Calculated properties

1. Al2TaNbO8 [Cm], neutral Al vacancy (site 1 of 2), 36-atom cell: DFT-LDA total spin moment per cell 3 μ_B, largest single-site spin moment (m_max) 0.632 μ_B
2. LiYPo2 [R-3m]: DFT (r2SCAN) directional harmonic mean hole mass ⟨1/mh*⟩⁻¹ 0.297 mₑ
3. cubic Rh3Ni [Pm-3m], (111) surface plane, 8.6 Å film: hybrid DFT (HSE06) (remark: doubtful: the cells may be in different spin or electronic states, so their differences needn't come from the stated change) density of electronic states g(E) within roughly 0.2 eV on either side of the Fermi level 0.628 states/eV per atom, DOS spin polarization near EF -40.86 %, largest single-site spin moment (m_max) 1.364 μ_B
4. orthorhombic LiCaSb [Pnma], cadmium-for-lithium substitution (Cd_Li), 1 in 8: HSE12s (remark: doubtful) calculated largest gap near EF 0.466 eV, total spin moment per cell 0.500 μ_B, largest single-site spin moment (m_max) 0.035 μ_B
5. tetragonal Ti3MoC4 [I4/mmm], (100) surface plane, 4.3 Å film: hybrid DFT (HSE06) density of electronic states g(E) within roughly 0.2 eV on either side of the Fermi level 0.282 states/eV per atom
6. rhombohedral BaRh2Zn [R3m]: DFT (r2SCAN) a 4.403 angstrom, lattice parameter c 16.60 angstrom
7. CuZnAs [P-3m1], (0001) surface, 7.2 Å film: WC vacuum work function 5.1 eV
8. 6R-tantalum(IV) sulfide, arsenic-for-tantalum substitution (As_Ta) (site 2 of 2), 1 in 8: LDA+SOC (remark: doubtful: it includes the strain energy of another functional's geometry) ΔE_sub 4.3 eV
9. Co4PtNi2 [R3m], (11-20) surface, 5.1 Å film: EAM (force field) surface energy per unit area 2.3 J/m^2
10. Al3B5P5As3 [P3m1]: HISS calculated largest gap near EF 0.602 eV, calculated energy gap between occupied and unoccupied states 0.602 eV
11. cubic TiNi4Cu [F-43m]: DFT (r2SCAN) density of electronic states g(E) within roughly 0.4 eV on either side of the Fermi level 0.688 states/eV per atom
12. tetragonal GaAl2BN4 [I-4]: PBEsol+D3 (remark: doubtful: it includes the strain energy of another functional's geometry) enthalpy of formation -1.3 eV atom⁻¹
13. monoclinic Ba2SnTe3 [C2/c], (001) surface plane, 9.0 Å film: hybrid DFT (HSE06) surface energy per unit area 0.3 J/m^2
14. MgCu2SiS2Se2 [Fmm2]: HSE12 calculated bandgap 2.8 eV
15. monoclinic Pd2AsSe [P21/c], (001) surface plane, 14.2 Å film: TM (remark: doubtful: it includes the strain energy of another functional's geometry) surface energy per unit area 1.0 J/m^2
16. triclinic HgHI [P1]: HSE06+D3 (remark: doubtful) directional harmonic mean hole mass ⟨1/mh*⟩⁻¹ 3.168 mₑ
17. rhombohedral Y3Sc2In2N7 [R3m], neutral hydrogen interstitial defect (H_i), 42-atom cell: hybrid DFT (HSE06) (remark: doubtful) total spin moment per cell 0.500 μ_B, largest single-site spin moment (m_max) 0.058 μ_B
18. monoclinic La3Ga2Ge4 [C2/m], (010) surface plane, 8.5 Å film: DFT (r2SCAN) ⟨dNN⟩ 2.741 angstrom, film thickness (nucleus to nucleus) 6.999 angstrom, shortest nearest-neighbor distance 2.472 angstrom
19. trigonal ZrTi2SnS8 [P3m1], neutral tin-on-sulfur antisite defect (Sn_S) (site 1 of 8), 36-atom cell, from the pure elements: DFT-LDA (remark: doubtful: it includes the strain energy of another functional's geometry) formation energy E_f 1.7 eV
20. RhCo3 [P63/mmc], neutral H interstitial, 24-atom cell: BEEF-vdW density of electronic states g(E) within roughly 0.4 eV on either side of the Fermi level 1.016 states/eV per atom, DOS spin polarization near EF -36.85 %, total spin moment per cell 35.38 μ_B, largest single-site spin moment (m_max) 1.772 μ_B
21. monoclinic Hf2CuGe2 [C2/m], (010) surface plane, 7.6 Å film: hybrid DFT (HSE06) (remark: doubtful: it includes the strain energy of another functional's geometry) surface energy per unit area 2.1 J/m^2
22. monoclinic CsRbAg2ZrTe4 [P2], neutral silver-on-zirconium antisite defect (Ag_Zr), 36-atom cell, from the pure elements: DFT-LDA (remark: doubtful: it includes the strain energy of another functional's geometry) formation energy E_f 4.6 eV
23. monoclinic SrVO3 [P21/m], (010) surface plane, 5.9 Å film: r²SCAN+D3(BJ)-ATM calculated bandgap 1.3 eV
24. orthorhombic InGa4Sb5 [Imm2], (010) surface plane, 10.9 Å film: DFT (r2SCAN) ionization energy 4.6 eV